In-Ga-O in the amorphous phase (In:Ga at. ratio 2:1), O atom (bonded to 3 In and 1 Ga; 3.64 Å from the defect) at interstitial H (charge -1; as a hydroxyl; nearest metals In at 2.8 Å, In at 2.9 Å, Ga at 2.9 Å, In at 3.0 Å and In at 3.1 Å) | HSE06 on r²SCAN geometries (remark: such values missed their lab check; a learned potential made the glass; metals trap two of the electrons, and in HSE06 such forms are almost never as stable as charge +1; includes a lasting rearrangement of the glass) | ¹⁷O C_Q: -0.93 MHz
In-Zn-O in the amorphous phase (In:Zn at. ratio 2:1), O atom (of a hydroxyl; neighbours In at 2.22 Å (which has 6 O), In at 2.25 Å (6 O), In at 2.37 Å (6 O); H at 0.983 Å; 0.98 Å from the defect) at interstitial H (charge +1; as a hydroxyl; nearest metals In at 2.7 Å, In at 2.8 Å, Zn at 2.8 Å, In at 2.9 Å and In at 3.1 Å) | HSE06 on r²SCAN geometries (remark: such values missed their lab check; a learned potential made the glass) | ¹⁷O C_Q: -5.83 MHz | electric field gradient asymmetry parameter: 0.59